| crystal | space group | functional | electron density of states mass [m_e] | effective density of conduction states at 300 K [per cm³] | distance to the next conduction band [eV] | hole mass [m_e] | hole density of states mass [m_e] | effective density of valence states at 300 K [per cm³] |
|---|---|---|---|---|---|---|---|---|
| BaZrS3 | Pm-3m | r2SCAN+rVV10 | 1.1 | 2.8e+19 | 0.00 | 0.92 | 2.7 | 1.1e+20 |